Compound, Space group, System, Functional, Remark, Result
NiGa2S4, P-3m1, -, GGA-PBE, -, largest atomic moment 1.16 μB; magnetisation 0.00 T; lead of parallel spins over the best other order -75 meV per magnetic atom
Lu2MgGeO6, P21/c, -, GGA-PBE, -, magnetic moment 0.0 μB per atom
CsCl-type HfOs, -, nonmagnetic calculation, GGA-PBE, -, density 17.66 g/cm³; cohesive energy 8.07 eV/atom; states at Fermi level 0.15 per eV per atom
orthorhombic Sc5Sn3, Pbam, -, r2SCAN meta-GGA, the magnetic order is undecided, magnetic moment 0.3 μB per atom